Simulation summary

Formula	System	Theory	Remark	Result
cubic Y2O3	Sn dopant on an Y site, on the Y site with 6 O neighbours at a mean 2.28 Å, net spin 1 μB at charge -2 and 0 μB at charge -3	r²SCAN	one charge is never the lowest (negative U); such energies were too low in their lab check	E_opt (vertical), electron photoionization to the conduction band from charge -3 0.95 eV
SrVO3(001)/PbTiO3(001)/SrRuO3(001) stack, listed top to bottom, with both electrodes SrO-terminated and tetragonal P4mm PbTiO3, short-circuited	17 cation planes thick, ending in TiO2, cubic perovskite SrRuO3 and cubic perovskite SrVO3 strained to fit the film, abrupt single-domain model, polarized away from the top interface, at the interface that the polarization points away from	r2SCAN+rVV10	not checked against measurements	height of the first electrode layer above the film's outermost cations 2.11 angstrom; Δz_buckling (first electrode layer) 0.24 angstrom; net Bader charge on the half of the electrode adjacent to the interface 2.74 e/nm²; Bader atomic charge averaged over the film's outermost O atoms -1.29 e; maximum O–cation rumpling at the film's termination (positive for O outward) 0.27 angstrom